Simulation summary

LDA+U predicts that MnRe2O8 (space group No. 164) (remark: not the ground state) has a magnetic moment of 0.45 μB/atom.
DFT-r2SCAN predicts that Fe5Hg (space group No. 65) has a magnetic moment of 2.31 μB/atom.
r2SCAN+SOC gives NaCrS2 (space group No. 164) (in the unit cell of NaRhS2) a magnetic moment of 0.75 μB/atom.
AM05 gives TiNiSi2 (space group No. 47) (in the unit cell of TiPtSi2) a magnetic moment of 0.00 μB/atom.
DFT (LDA) gives Cu2Sb-type MnAlGe ([100] axis strained by +1%, remaining dimensions unchanged) a magnetic moment of 0.66 μB/atom. When unstrained MnAlGe (Cu2Sb type, P4/nmm) is measured, the saturation moment per atom is 0.567 μB.
LDA (VWN) gives LiTmS2 (space group No. 166) a magnetic moment of 0.47 μB/atom.
DFT-PBEsol gives HoKSe2 (space group No. 166) (in the unit cell of HoTlSe2) a magnetic moment of 1.00 μB/atom.
DFT-PBEsol gives SrCo3V4O12 (space group No. 204) a magnetic moment of 0.40 μB/atom.
DFT-PBEsol predicts that Rb2CuTlF6 (space group No. 225) has a magnetic moment of 0.03 μB/atom.
DFT-r2SCAN gives HfCrAu6 (space group P4/mmm) (remark: not the ground state) a magnetic moment of 0.60 μB/atom.
HSE06+D3(BJ) predicts that NbMo2Se4Te2 (space group P-6m2) (+0.8% uniaxial strain along [11-20]) has a magnetic moment of 0.09 μB/atom.
vdW-DF-cx predicts that VRuFe2 (space group No. 123) has a magnetic moment of 0.55 μB/atom.